Calculated properties

| crystal | case | theory | remark | result |
|---|---|---|---|---|
| the first transition state in the aqueous cleavage of the Si-N bond of Si(NH2)(OH)2-NHSiH3 (a cluster model of silicon nitride) by water | 3 further explicit waters, in pure water, associative path; at this point: Si-O forms and 2 H transfers | B3LYP-D4/C-PCM | - | r(Si–N_leaving) 1.727 angstrom; magnitude of the imaginary wavenumber 1096 cm⁻¹; internuclear distance of the nascent Si–O bond 1.934 angstrom; angle θ between the incipient bond and the bond to the leaving group (LG) 88 deg |
| sixth transition state in the aqueous cleavage of the Si-N bond of Si(NH2)2F-NHSiH3 (a cluster model of silicon nitride) by water (helped by H2PO4⁻) | 3 further explicit waters, etchant at 1 mol/L, associative path; at this point: H transfer | B3LYP-D4/C-PCM | - | r(Si–N_leaving) 1.778 angstrom; magnitude of the imaginary wavenumber 564 cm⁻¹ |
| intermediate in the aqueous cleavage of the Si-N bond of Si(NH2)2F-NHSiH3 (a cluster model of silicon nitride) by F⁻ | 1 further explicit water, etchant at 1 mol/L, associative path; at this point: adduct | B3LYP-D4/C-PCM | - | r(Si–N_leaving) 1.753 angstrom |
| intermediate in the aqueous cleavage of the Si-N bond of Si(CH3)(OH)2-NHSiH3 (a cluster model of SiCN) by water | 3 further explicit waters, in pure water, associative path; at this point: adduct | B3LYP-D4/C-PCM | - | r(Si–N_leaving) 2.003 angstrom |
| fifth intermediate in the aqueous cleavage of the Si-N bond of Si(NH2)2F-NHSiH3 (a cluster model of silicon nitride) by acid hydrolysis with H3O⁺ | 6 further explicit waters, etchant at 1 mol/L, associative path; at this point: adduct | B3LYP-D4/C-PCM | - | r(Si–N_leaving) 1.811 angstrom |
| TS1 for Si-N cleavage of Si(NH2)3-N(CH3)2 (SiCN cluster model) by HF + H3O⁺ in aqueous solution | 3 further explicit waters, etchant at 1 mol/L, its parts already together, associative path; at this point: Si-F forms | B3LYP-D4/C-PCM | - | r(Si–N_leaving) 1.864 angstrom; magnitude of the imaginary wavenumber 120 cm⁻¹; internuclear distance of the nascent Si–F bond 2.440 angstrom; angle θ between the incipient bond and the bond to the leaving group (LG) 72 deg |
| the first transition state in the aqueous cleavage of the Si-N bond of Si(NHSiH3)2(OH)-NHSiH3 (a cluster model of silicon nitride) by HF with HCl | 3 further explicit waters, etchant at 1 mol/L, its parts already together, associative path; at this point: Si-F forms and 2 H transfers | B3LYP-D4/C-PCM | - | r(Si–N_leaving) 1.700 angstrom; magnitude of the imaginary wavenumber 65 cm⁻¹; internuclear distance of the nascent Si–F bond 2.451 angstrom; angle θ between the incipient bond and the bond to the leaving group (LG) 77 deg |
| sixth intermediate in the aqueous cleavage of the Si-N bond of Si(NH2)3-NH2 (a cluster model of silicon nitride) by H3PO4 with H3O⁺ | 3 further explicit waters, etchant at 1 mol/L, its parts already together, associative path; at this point: adduct | B3LYP-D4/C-PCM | - | r(Si–N_leaving) 1.947 angstrom |
| second TS on the Si-N cleavage pathway for the reaction between HF2⁻ and the silicon nitride model cluster SiF3-NHSi(OH)3 (solvent: water) | 3 further explicit waters, etchant at 1 mol/L, associative path; at this point: H transfer | B3LYP-D4/C-PCM | - | r(Si–N_leaving) 1.791 angstrom; magnitude of the imaginary wavenumber 996 cm⁻¹ |
| the fourth transition state in the aqueous cleavage of the Si-N bond of SiF3-NH2 (a cluster model of silicon nitride) by HF2⁻ | 3 further explicit waters, etchant at 1 mol/L, associative path; at this point: Si-N breaks and H transfer | B3LYP-D4/C-PCM | - | r(Si–N_leaving) 3.137 angstrom; magnitude of the imaginary wavenumber 115 cm⁻¹ |
| gas-phase reaction Zr(N(CH3)2)4 + cyclo[NHSiH2NHSiH2] → Zr(NHSiH2NHSiH2N(CH3)2)(N(CH3)2)3 | second reactant: a molecular model of a silazane ring of two Si; surface modeled: silicon nitride | ωB97X-D3(BJ) | a structure keeps a stray imaginary mode | internuclear distance of the reacting Si–N bond in the second reactant 1.73 angstrom; Mayer bond order of the reacting Si-N bond in the second reactant 1.05; partial atomic charge (Hirshfeld) on the reacting silicon of the second reactant 0.42 e |
| first transition state in the aqueous cleavage of the Si-N bond of Si(NHSiH3)3-NH2 (a cluster model of silicon nitride) by water (helped by F⁻) | 3 further explicit waters, etchant at 1 mol/L, associative path; at this point: Si-O forms | B3LYP-D4/C-PCM | - | r(Si–N_leaving) 1.828 angstrom; magnitude of the imaginary wavenumber 114 cm⁻¹; internuclear distance of the nascent Si–O bond 2.634 angstrom; angle θ between the incipient bond and the bond to the leaving group (LG) 75 deg |